Crystal, Symmetry, Case, Functional, Remark, Result
monoclinic Br2 Cl4 In1 Sc1, C2, -, rVV10, -, calculated band gap 2.7 eV
tetragonal Sc1 Zn1 Zr1, P4/nmm, -, r²SCAN, -, ΔH_f -0.2 eV/atom
monoclinic Br2 Ca1 I2 K2, Cm, -, evGW@r2SCAN, -, calculated band gap 6.5 eV
orthorhombic In2 N1 P1, Pmm2, -, MACE-MPA-0 (machine-learned potential), -, ΔH_f 0.0 eV/atom
Hf2PtTe6, P-3m1, -, optB88-vdW, -, DOS within ~0.2 eV of E_F 0.199 states/eV per atom
cubic Ni4 Pt1 Zr1, F-43m, at 5 GPa, N12, -, DOS within ~0.2 eV of E_F 0.970 states/eV per atom
monoclinic Au2 Ca1 Sb2 Sr1, Cm, -, r²SCAN, doubtful: the cell and its end members may not have kept one structure, formation energy referenced to the P-6m2 phases of SrAuSb and CaAuSb 6.935 meV/atom
cubic Fe2 Ni1, Fd-3m, -, HSE, -, calculated band gap 0.0 eV